{"compound": "SnRu5Ti4", "space_group": "P4/mmm", "system": "(110)-oriented surface, slab thickness = 4.3 Å", "method": "r2SCAN", "density of states within about 0.2 eV of the Fermi level [states/eV per atom]": 0.936}
{"compound": "Ag3AuBa3", "space_group": "C2/m", "system": "(001)-oriented surface, slab thickness = 15.9 Å", "method": "PBEsol", "density of states within about 0.2 eV of the Fermi level [states/eV per atom]": 0.598}
{"compound": "Sc5SiS4", "space_group": "I4/m", "system": "(110)-oriented surface, slab thickness = 17.5 Å", "method": "HSE12s", "density of states within about 0.2 eV of the Fermi level [states/eV per atom]": 0.372}
{"compound": "IrRhAl2", "space_group": "Fm-3m", "system": "(110) surface, 6.3 Å film", "method": "HSE06", "remark": "doubtful", "density of states within about 0.2 eV of the Fermi level [states/eV per atom]": 0.353}
{"compound": "Co3Mo", "space_group": "Pmmn", "system": "(100)-oriented surface, slab thickness = 6.0 Å", "method": "optPBE-vdW", "density of states within about 0.2 eV of the Fermi level [states/eV per atom]": 1.073, "spin polarisation near the Fermi level [%]": -41.64, "largest spin moment on one atom [μB]": 0.961}
{"compound": "Bi3La", "space_group": "I4/mmm", "method": "r2SCAN", "density of states within about 0.2 eV of the Fermi level [states/eV per atom]": 0.679, "mean Fermi velocity [10⁵ m/s]": 7.098}
{"compound": "NiNbGe", "space_group": "I4/mmm", "system": "(001)-oriented surface, slab thickness = 6.4 Å", "method": "PBEsol", "density of states within about 0.2 eV of the Fermi level [states/eV per atom]": 0.643}
{"compound": "MoTaSi", "space_group": "P-62m", "system": "(10-10)-oriented surface, slab thickness = 6.0 Å", "method": "r2SCAN", "density of states within about 0.2 eV of the Fermi level [states/eV per atom]": 0.608}
{"compound": "Ga2CuRu", "space_group": "P4/mmm", "system": "(110)-oriented surface, slab thickness = 8.8 Å", "method": "r2SCAN", "density of states within about 0.2 eV of the Fermi level [states/eV per atom]": 0.446}
{"compound": "Ni2ZnAl2", "space_group": "P-3m1", "system": "(0001) surface, 4.9 Å film", "method": "r2SCAN", "remark": "doubtful", "density of states within about 0.2 eV of the Fermi level [states/eV per atom]": 0.463}
{"compound": "ZrAuInTe3", "system": "(010) film, thickness ≈ 8 Å, indices referred to the ordered cell, Hg substituted for the outermost In", "method": "PBEsol", "density of states within about 0.2 eV of the Fermi level [states/eV per atom]": 0.594}
{"compound": "Mg2Pd4Sn3", "system": "(001) film, about 9 Å thick ({0001} on the underlying hexagonal axes), with Pb for the outermost Sn", "method": "LDA", "density of states within about 0.2 eV of the Fermi level [states/eV per atom]": 0.411}